Calculated properties

Crystal, Symmetry, Theory, Average volume per atom [Å³ per atom]
Ga8Te2Se5S, "P3m1, trigonal", PBE+D3(BJ), 25.6